DFT results

r2SCAN predicts that a neutral vacant tungsten site (site 2 of 2) in orthorhombic TaW3S8 (Imm2, No. 44) (calculated in a cell of 24 atoms) has a near-Fermi-level density of states (DOS, window half-width ≈ 0.4 eV) of 0.213 states/eV per atom.
HSE06 gives a neutral vacant molybdenum site in orthorhombic W3MoN4 (Pmn21, No. 31) (calculated in a cell of 32 atoms) a near-Fermi-level density of states (DOS, window half-width ≈ 0.4 eV) of 0.367 states/eV per atom.
HISS gives orthorhombic YRhGa (Pnma, No. 62) a near-Fermi-level density of states (DOS, window half-width ≈ 0.4 eV) of 0.459 states/eV per atom.
BEEF-vdW gives a substitutional palladium impurity at the rhodium site in tetragonal Mg5RhAg (P4/mmm, No. 123) (sublattice concentration 1/4) a near-Fermi-level density of states (DOS, window half-width ≈ 0.4 eV) of 0.424 states/eV per atom.